Simulation summary

## underdense amorphous InGaZnO4 of density 5.53 g/cm³, Ga atom (bonded to 5 O at 1.84 to 2.05 Å), melt-quench model no. 7, without defects
r2SCAN meta-GGA results
remark: such values missed their lab check; a learned potential made the glass
quadrupole coupling C_Q of ⁷¹Ga: -12.0 MHz
field-gradient asymmetry η: 0.21